The point defect C_N in GaAl₃N₄ (gallium aluminum nitride) in Cm (2a position with (x, y, z) = (0.44, 0, 0.76)) was studied in r2SCAN with HSE06 band edges, where its N_unpaired (q = +2) equals 3, its N_unpaired (q = +1) equals 2, its N_unpaired (q = 0) equals 1 and its N_unpaired (q = -1) equals 0.00.
Within r2SCAN with HSE06 band edges, the point defect Nb_Y in tetragonal yttrium niobate (remark: further charges may be stable) is found to have an emission FWHM at 300 K for hole capture in charge state +1 of 0.63 eV.
A V_O-V_Zr pair in HZO in Pc (ordered mixed crystal) was studied in DFT-r2SCAN (remark: v_O–v_Zr(-6) may not be converged), where its metastable (5-/6-) transition level above the valence band equals 4.66 eV.
The point defect F_O in NASICON-type RbSn₂P₃O₁₂ (18f site at (0.03, 0.83, 0.1), most favorable growth conditions for the defect) was studied in r2SCAN with HSE06 band edges, where its defect formation energy with EF halfway between the VBM and CBM equals 0.22 eV.
Ag₂ZnIn₂S₅ (silver zinc indium sulfide) in Cm was studied in DFT-r2SCAN, where its cell volume per atom equals 23.5 Å³ per atom.
intermetallic La₄IrPtAu₂(001) in P2/m (terminated by a half layer of Au, with 2 La beneath) was studied in DFT-r2SCAN, where its half the trace of the surface stress tensor (tensile positive) equals 0.2 N/m.
Within r2SCAN+rVV10 with HSE06 band edges, the point defect Se_Br in RbTi₂Br₉ (rubidium titanium bromide) in P2/c (Wyckoff 2f, x = 0.5, y = 0.46, z = 0.25) is found to have a (+/0) donor level above the valence band of 0.91 eV, a (+/0) donor level below the conduction band of 1.78 eV, a (0/-) acceptor level above the valence band of 1.63 eV and a (0/-) acceptor level below the conduction band of 1.07 eV.
Y on Al's site next to interstitial O in alpha-Al2O3 in R-3c was studied in DFT-HSE06 (remark: Y_Al–O_i(-2) is lower with its parts further apart), where its (0/2-) transition level above the valence band equals 4.15 eV and its (0/2-) transition level below the conduction band equals 3.96 eV.